First-principles data

Q: What does PBEsol ΔSCF on r2SCAN+rVV10 geometries give for a surface Zr atom (bonded to 6 O, and to O of the adsorbate; 1.5 Å below the adsorbate-free surface's top heavy atom) beside intact adsorbed BuPO3H2 on hydroxylated (-111) surface of monoclinic ZrO2 with 4.5 bridging OH groups per nm² (adsorbate coverage of 0.75 per nm²) (remark: its lab check passed, but had no case like this; its calibration, in a metal, may not carry over; at best metastable, as a reacted form is lower; less sure for a transition metal in a compound)?
A: The Zr 3d5/2 BE (vs. E_vac of the adsorbate-free surface, one-point calibration to experiment) is 185.68 eV.